DFT results

| Formula | Symmetry | Theory | Energy separation between the two highest valence bands [eV] |
|---|---|---|---|
| C13H17N3OS | P-1 | r²SCAN+rVV10 | 0.16 |
| TbLuCu2O2Se2 | P4mm, no. 99 | DFT-r2SCAN | 0.00 |
| Rb2P2S6 | Immm, no. 71 | r²SCAN+rVV10 | 0.14 |
| C15H11AsOS2 | Cc | r²SCAN+rVV10 | 0.00 |
| C6H15AgF6N3P | P-1, no. 2 | r²SCAN+rVV10 | 0.09 |
| lead selenide (PbSe) | I4/mmm, no. 139 | r²SCAN+rVV10 | 0.80 |
| Mg2Se3O8 | C2/c, no. 15 | DFT-r2SCAN | 0.00 |
| Wadsley–Roth Nb9O21(PO4) | I-4, no. 82 | DFT-r2SCAN | 0.00 |
| Na2MgZrTe4 | P2/m, no. 10 | r²SCAN+rVV10 | 0.00 |
| monoclinic magnesium pyroborate | - | DFT-r2SCAN | 0.00 |
| Mg3Ga2Se6 | R3, no. 146 | r²SCAN+rVV10 | 0.23 |
| InIBr | C2, no. 5 | r²SCAN+rVV10 | 0.68 |
| C19H15NO2S | P-1, no. 2 | r²SCAN+rVV10 | 0.37 |
| LiPtIO6 | P-31c, no. 163 | DFT-r2SCAN | 0.00 |
| Li3LuI6 | C2, no. 5 | r²SCAN+rVV10 | 0.00 |
| Nd2AlO3N | I4mm, no. 107 | DFT-r2SCAN | 0.00 |
| KLuPo2 | P6_3/mmc, no. 194 | r²SCAN+rVV10 | 0.00 |
| Ba3Y2O6 | Pbam, no. 55 | DFT-r2SCAN | 0.00 |
| C10H24N2O4 | C2/m | r²SCAN+rVV10 | 0.04 |
| MgBeGeO4 | I-4 | DFT-r2SCAN | 0.16 |
| Na3Ho2SbSe6 | C2/m, no. 12 | r²SCAN+rVV10 | 0.47 |
| Cs2CaCl3F | Immm, no. 71 | r²SCAN+rVV10 | 0.00 |
| K2NdErSe4 | P2/m | r²SCAN+rVV10 | 0.00 |
| Sr6CdZr(BO3)6 | R-3 | DFT-r2SCAN | 0.00 |
| C13H7F4N | Pc | r²SCAN+rVV10 | 0.00 |
| Na15SnGe8P | Cmcm, no. 63 | DFT-r2SCAN | 0.52 |
| rubidium oxalate (Rb2C2O4) | Pbam, no. 55 | DFT-r2SCAN | 0.00 |
| Cs2AgHCl6 | P4_2/mnm, no. 136 | r²SCAN+rVV10 | 0.00 |
| Na2DyBiSe4 | P2/m, no. 10 | r²SCAN+rVV10 | 0.74 |
| LiBaScSe3 | Cmcm, no. 63 | DFT-r2SCAN | 0.06 |
| Bi4Po3S3 | R3m | r²SCAN+rVV10 | 0.15 |
| GaAl2Sb3 | Cc | r²SCAN+rVV10 | 0.00 |